First-principles data

r²SCAN predicts that tetragonal Co₃FeH in I4mm has a net spin moment of 1.56 μ_B/atom.

HSE06 predicts that BaAuSeF in Cmme has a net spin moment of 0.00 μ_B/atom.

GGA-PBE predicts that orthorhombic Mn₂WB₄ in Immm has a net spin moment of 0.49 μ_B/atom.

GGA-PBE predicts that hexagonal iron germanide has a net spin moment of 0.00 μ_B/atom. Experiment gives FeGe (B20, P213) a saturation moment per atom of 0.5 μB (bulk, field-saturated helimagnet).